Calculated properties

NiCo3(PO4)4 (Pm) / r²SCAN+U / largest spin moment within a sphere: 3.00 μB